CsHg2 (Imma), r2SCAN structure, axes a < b < c | r²SCAN with spin–orbit coupling | ballistic conductance per area (across the (001) plane) 0.202 ×10¹⁵ S/m² | ballistic conductance per area (across the (100) plane) 0.260 ×10¹⁵ S/m² | ballistic conductance per area (across the (010) plane) 0.209 ×10¹⁵ S/m² | ballistic conductance per area (across the (110) plane) 0.246 ×10¹⁵ S/m² | ballistic conductance per area (across the (101) plane) 0.234 ×10¹⁵ S/m² | ballistic conductance per area (across the (011) plane) 0.204 ×10¹⁵ S/m²
Al3Ni (Pnma), r2SCAN structure, axes c < a < b | r2SCAN | ballistic conductance per area (across the (111) plane) 0.487 ×10¹⁵ S/m²
cubic Cu₂ScAl (No. 225), r²SCAN geometry | PBEsol | ballistic conductance per area (across the (001) plane) 0.583 ×10¹⁵ S/m² | ballistic conductance per area (across the (110) plane) 0.607 ×10¹⁵ S/m² | ballistic conductance per area (across the (111) plane) 0.649 ×10¹⁵ S/m²
cubic CaAuBi (No. 216), r²SCAN geometry | PBEsol (remark: without dispersion, so weakly bound layers or chains may lie too far apart) | ballistic conductance per area (across the (001) plane) 0.118 ×10¹⁵ S/m² | ballistic conductance per area (across the (110) plane) 0.114 ×10¹⁵ S/m² | ballistic conductance per area (across the (111) plane) 0.110 ×10¹⁵ S/m²
tetragonal YAgSb₂ (No. 129), r²SCAN geometry | HSE06 | ballistic conductance per area (across the (001) plane) 0.117 ×10¹⁵ S/m² | ballistic conductance per area (across the (100) plane) 0.381 ×10¹⁵ S/m² | ballistic conductance per area (across the (110) plane) 0.337 ×10¹⁵ S/m² | ballistic conductance per area (across the (101) plane) 0.360 ×10¹⁵ S/m² | ballistic conductance per area (across the (111) plane) 0.326 ×10¹⁵ S/m²
CrB-type nickel monoboride | TASK (remark: not checked against measurements) | ballistic conductance per area (across the (111) plane) 0.692 ×10¹⁵ S/m² | ballistic conductance per area (mean over all planes) 0.708 ×10¹⁵ S/m²
orthorhombic SrPdTl₂ (No. 63), relaxed using the r2SCAN functional, a the shortest axis and b the longest | PBEsol | ballistic conductance per area (across the (111) plane) 0.507 ×10¹⁵ S/m²
B19 MoIr | RPBE (remark: not checked against measurements) | ballistic conductance per area (across the (001) plane) 0.878 ×10¹⁵ S/m² | ballistic conductance per area (across the (100) plane) 1.09 ×10¹⁵ S/m² | ballistic conductance per area (across the (010) plane) 1.11 ×10¹⁵ S/m² | ballistic conductance per area (across the (110) plane) 1.15 ×10¹⁵ S/m² | ballistic conductance per area (across the (101) plane) 1.04 ×10¹⁵ S/m² | ballistic conductance per area (across the (011) plane) 1.08 ×10¹⁵ S/m²
η2-CuAl | RPBE (remark: not checked against measurements) | ballistic conductance per area (across the (111) plane) 0.631 ×10¹⁵ S/m² | ballistic conductance per area (mean over all planes) 0.611 ×10¹⁵ S/m²
Li2MgIn (Fm-3m), r2SCAN structure | HSE06 | ballistic conductance per area (across the (001) plane) 0.621 ×10¹⁵ S/m² | ballistic conductance per area (across the (110) plane) 0.644 ×10¹⁵ S/m² | ballistic conductance per area (across the (111) plane) 0.668 ×10¹⁵ S/m²
L12 ScGa₃ (No. 221) | LAK (remark: not checked against measurements) | ballistic conductance per area (across the (001) plane) 0.773 ×10¹⁵ S/m² | ballistic conductance per area (across the (110) plane) 0.768 ×10¹⁵ S/m² | ballistic conductance per area (across the (111) plane) 0.750 ×10¹⁵ S/m² | ballistic conductance per area (mean over all planes) 0.767 ×10¹⁵ S/m²
orthorhombic Pd₅Al₃ (No. 55), r²SCAN geometry, c < a < b setting | PBEsol | ballistic conductance per area (across the (001) plane) 0.465 ×10¹⁵ S/m² | ballistic conductance per area (across the (100) plane) 0.399 ×10¹⁵ S/m² | ballistic conductance per area (across the (010) plane) 0.420 ×10¹⁵ S/m² | ballistic conductance per area (across the (110) plane) 0.402 ×10¹⁵ S/m² | ballistic conductance per area (across the (101) plane) 0.432 ×10¹⁵ S/m² | ballistic conductance per area (across the (011) plane) 0.467 ×10¹⁵ S/m²